Simulation summary

- C24H38Cu4I6N4O4 (space group P-1): r2SCAN+rVV10 mean electron effective mass 38.00 electron masses
- Zr3Ni3Bi4 (space group I-43d): r²SCAN mean electron effective mass 0.57 electron masses
- CsNaP3 (space group Fmmm): r2SCAN+rVV10 mean electron effective mass 0.47 electron masses
- Sn3S2Br2 (space group C2/m): r2SCAN+rVV10 mean electron effective mass 0.26 electron masses
- Hg2SnCl2 (space group R-3m): r2SCAN+rVV10 mean electron effective mass 0.36 electron masses
- BaCdPuO5 (space group C2/c): r²SCAN mean electron effective mass 10.00 electron masses
- C4HBr2NO2 (space group P2_1/c): r2SCAN+rVV10 mean electron effective mass 6.50 electron masses
- K3Er2TmO6 (space group C2/m): r²SCAN mean electron effective mass 0.66 electron masses
- BaGa4Sb2O12 (space group I4/m): r²SCAN mean electron effective mass 0.33 electron masses
- C8H20Br2N2 (space group P2_1/c): r2SCAN+rVV10 mean electron effective mass 1.20 electron masses
- Lu2Te4O11 (space group C2/c): r²SCAN mean electron effective mass 2.40 electron masses
- PbHgBr2 (space group R-3m): r2SCAN+rVV10 mean electron effective mass 0.38 electron masses
- WTe2 (space group P-6m2): r2SCAN+rVV10 mean electron effective mass 0.54 electron masses
- Ba2AgUO6 (space group C2/m): r²SCAN mean electron effective mass 10.00 electron masses
- CoMn3(PO4)4 (space group Pm): r2SCAN+U mean electron effective mass 4.40 electron masses
- Cs2KTl3F6 (space group C2/m): r²SCAN mean electron effective mass 0.98 electron masses
- C21H18Si (space group P-1): r2SCAN+rVV10 mean electron effective mass 3.50 electron masses
- Ba2CdTe3 (space group Pnma): r2SCAN+rVV10 mean electron effective mass 0.44 electron masses
- barium monoferrite (BaFe2S4) (space group I4/m): r²SCAN mean electron effective mass 3.00 electron masses
- Ca4Bi2O (space group I4/mmm): r2SCAN+rVV10 mean electron effective mass 0.26 electron masses
- WMo2Br12 (space group P-31m): r2SCAN+U+rVV10 mean electron effective mass 1.50 electron masses
- (HBr)2(Se2Br2) (space group P1): r2SCAN+rVV10 mean electron effective mass 0.76 electron masses
- LiCdNbO4 (space group Cmcm): r²SCAN mean electron effective mass 0.76 electron masses
- CuRhF6 (space group R-3): r²SCAN mean electron effective mass 2.30 electron masses